Calculated properties

- amorphous ternary oxide containing indium and gallium in a mole ratio of 1 to 5, Ga atom (bonded to 5 O; 3.33 Å from the defect) at an O vacancy holding one H (charge -1; as H on metal; the missing O was bonded to 1 In and 2 Ga; nearest metals Ga at 1.4 Å, Ga at 1.6 Å, In at 2.4 Å, Ga at 2.9 Å and Ga at 3.4 Å): r2SCAN meta-GGA (remark: not checked against measurements; a learned potential made the glass; metals trap two of the electrons, and in HSE06 such forms are almost never as stable as charge +1; without the cell's charged background, about 0.2 eV higher per unit of positive charge; with the core hole its sign may differ) initial-state gallium 1s core-electron binding energy minus its mean value in the film without defects -0.83 eV, initial-state contribution to the Ga 1s binding energy shift, referenced to the same atom with no defect present -0.35 eV
- amorphous ternary oxide containing gallium and zinc in a mole ratio of 2 to 1, Ga atom (bonded to 5 O; 3.68 Å from the defect) at an O vacancy (charge 0; the missing O was bonded to 2 Ga and 1 Zn; nearest metals Ga at 1.4 Å, Zn at 1.7 Å, Ga at 1.8 Å, Zn at 3.3 Å and Ga at 3.5 Å): r2SCAN meta-GGA (remark: not checked against measurements; a learned potential made the glass; with the core hole its sign may differ) initial-state gallium 1s core-electron binding energy minus its mean value in the film without defects -0.14 eV, initial-state contribution to the Ga 1s binding energy shift, referenced to the same atom with no defect present 0.06 eV
- amorphous ternary oxide containing gallium and zinc in a mole ratio of 1 to 1, Ga atom (bonded to 4 O; 3.15 Å from the defect) at interstitial H (charge +1; as a hydroxyl; nearest metals Zn at 2.4 Å, Ga at 2.4 Å, Zn at 2.4 Å, Ga at 2.6 Å and Zn at 3.0 Å): r2SCAN meta-GGA (remark: not checked against measurements; a learned potential made the glass; without the cell's charged background, about 0.2 eV higher per unit of positive charge; with the core hole its sign may differ) initial-state gallium 1s core-electron binding energy minus its mean value in the film without defects -0.19 eV, initial-state contribution to the Ga 1s binding energy shift, referenced to the same atom with no defect present 0.07 eV
- amorphous In-Ga-Zn oxide (In:Ga:Zn = 1:4:1), Ga atom (bonded to 4 O; 3.36 Å from the defect) at interstitial H (charge -1; as H on metal; nearest metals Ga at 1.7 Å, Zn at 1.9 Å, Ga at 2.5 Å, Ga at 2.6 Å and Ga at 3.2 Å): r2SCAN meta-GGA (remark: not checked against measurements; a learned potential made the glass; usually not the lowest form at this charge; without the cell's charged background, about 0.2 eV higher per unit of positive charge; with the core hole its sign may differ) initial-state gallium 1s core-electron binding energy minus its mean value in the film without defects -0.17 eV, initial-state contribution to the Ga 1s binding energy shift, referenced to the same atom with no defect present -0.13 eV